First-principles data

With HSE06 on r2SCAN+rVV10 geometries, we obtain for Mg_Al substitutional defect at the 180° DW on (21-30) in wz-AlN (an IDB* with a kink every 2½ cells, whose step moves those kinks, charge -1, one defect per 82 Å² of wall) (remark: not checked against measurements; uncorrected for its images' field, which can attract the wall) a binding energy to the wall (positive if they attract) of 0.069 eV and a size of its energy difference between the two domains of 0.000 eV.
Calculations on the isolated neutral Re–Au diatomic system (lowest electronic state found, head-on collision, by centre-of-mass energy) with scalar-relativistic r2SCAN (remark: not checked against measurements) yield a distance of closest approach (at 1000 eV) of 0.777 Å and a distance of closest approach (at 3000 eV) of 0.588 Å.
Calculations on gaseous Mg(vinyl) (name: vinylmagnesium) with ωB97M-V//ωB97X-D3(BJ) (remark: not checked against measurements) yield an adiabatic electron affinity of 1.01 eV.
Calculations on one triplet O2 molecule in amorphous phosphosilicate with a 1:8 phosphorus-to-silicon atom ratio (represented by Si32P4O74) (at one cell's bottleneck, in a ring of 9 Si, 1 P and 10 O atoms, centred 2.06 Å from the nearest atom of the undisturbed glass, closest contact O to O 2.51 Å) with transition-state theory on r2SCAN+rVV10 (remark: not checked against measurements; the glass is a bond-switching model; the search can miss sites where the gas takes an electron or reacts; uncertain by an order of magnitude or more; a real film may be far more permeable) yield a log10 of the permeability in mol/(m s Pa) (that cell's, dilute gas, 25 °C) of -25.3, a log10 of the permeability in mol/(m s Pa) (that cell's, dilute gas, 200 °C) of -21.6, a log10 of the permeability in mol/(m s Pa) (that cell's, dilute gas, 400 °C) of -19.7 and a log10 of the permeability in mol/(m s Pa) (that cell's, dilute gas, 900 °C) of -17.6.
With LAK on r2SCAN geometries, we obtain for an O atom (neighbours In at 2.08 Å (which has 5 O), In at 2.09 Å (5 O), In at 2.18 Å (6 O); 2.96 Å from the defect) at an O vacancy (charge +1; the missing O was bonded to 3 In and 1 Ga; nearest metals Ga at 1.8 Å, In at 2.4 Å, In at 2.4 Å, In at 2.5 Å and Ga at 3.6 Å) in amorphous In-Ga-Zn oxide (In:Ga:Zn = 2:1:2) (remark: a learned potential made the glass; this form is never the stable one in HSE06) a net s spin on the atom (in its PAW sphere) of 0.005 electrons and a net p spin on the atom (in its PAW sphere) of 0.043 electrons.
Calculations on a Ga dangling bond (two As and one O neighbours) near the interface of Al2O3 on Ga-terminated GaAs(001) (0.8 Å into the GaAs from interface 1, the upper cation-terminated (001) face of GaAs against Al2O3, total charge +1, reaction: Ga-H → bare Ga + H in a nearby bond) with HSE06 + transition-state theory with a kT/h prefactor (remark: one path at one site in one model; the bonds that change differ from those named; the products have a lower arrangement; not checked against measurements) yield a log10 of the zero-point-corrected reverse rate per second (at 125 °C) of 10.5 and a log10 of the zero-point-corrected reverse rate per second (at 400 °C) of 11.7.
With B3LYP-D4/C-PCM, we obtain for the second transition state in the aqueous cleavage of the B-O bond of B(OH)2-OB(OH)2 (a cluster model of B2O3) by HF with H3O⁺ (3 further explicit waters, etchant at 1 mol/L, its parts already together, associative path; at this point: 2 H transfers) a B-O distance (bond to the leaving group) of 1.561 Å and a magnitude of the imaginary frequency of 422 cm-1.
With r2SCAN+rVV10//rev-vdW-DF2, we obtain for the surface reaction CH2OH_ads → CH2_ads + OH_ads on RuAl(100), Al termination (remark: not checked against measurements) a reaction energy (each species adsorbed separately) of -0.68 eV.
With PBE0-D3(BJ)//ωB97X-D3(BJ), we obtain for the gas-phase dissociative electron attachment e⁻ + NiCp2 → NiCp + Cp⁻ (remark: not checked against measurements) a thermochemical threshold energy at 0 K of 1.75 eV.
With r2SCAN+rVV10//rev-vdW-DF2, we obtain for SiBrCl_ad → SiCl_ad + Br_ad on TiSi2(021) (C49 phase, Si termination, axes b > c > a) (remark: not checked against measurements) a reaction energy (each species adsorbed separately) of -0.81 eV.
With r2SCAN, we obtain for an O atom (bonded to 1 In, 1 Ga and 2 Zn at 1.88 to 2.44 Å) in am-InGaZnO4 (defect-free, quenched sample 7) (remark: such values missed their lab check; a learned potential made the glass; the sign means little, as η is near 1) a quadrupole coupling C_Q of ¹⁷O of -2.13 MHz and a field-gradient asymmetry η of 0.97.
Calculations on Ce on Si's site in alpha-quartz SiO2 (space group P3221) with r2SCAN yield a Bader charge of the Ce atom (defect charge +2) of 2.46 e, a Bader charge of the Ce atom (defect charge +1) of 2.47 e, a Bader charge of the Ce atom (defect charge 0) of 2.46 e and a Bader charge of the Ce atom (defect charge -1) of 2.15 e.
With rev-vdW-DF2, we obtain for the elementary step COH* + * → CO* + H* on Ni(111) (remark: this method missed its lab check) an activation barrier from the adsorbed reactant of 0.97 eV.
With r2SCAN on HSE06 geometries, we obtain for Al on Si's site next to interstitial C in diamond cubic Si (space group Fd-3m) (charge 0, spin 1/2, about C2v symmetry, nucleus: Si with 3 Si at 2.33 to 2.34 Å and 1 Al at 2.35 Å, 3.51 Å from the atom with the most spin, mean of 2 alike) (remark: the isotropic part lacks core polarization) an isotropic ²⁹Si hyperfine coupling a of -40.9 MHz and an axial ²⁹Si hyperfine coupling b (A∥ = a + 2b) of -4.92 MHz.
With optB88-vdW//rev-vdW-DF2, we obtain for the reaction BC* → B* + C* on Si-terminated tetragonal WSi2(112) (remark: not checked against measurements; an adsorbed atom has sunk below the surface; the surface itself rearranges) a reaction energy (each species adsorbed separately) of 0.82 eV.
Calculations on the gas-phase reaction CoCp(CO)2 + Si(OH)(NH2)3 → Co(OSi(NH2)3)(CO)2 + CpH (second reactant: a molecular model of a silanol on nitride; surface modeled: silicon nitride) with r2SCAN-D4//ωB97X-D3(BJ) (remark: not checked against measurements; the saddle lies below the separated products; another of the model's groups binds in the highest saddle, which may lie too low) yield an activation enthalpy at 298 K (from separated reactants, triplet path) of 107.5 kJ/mol.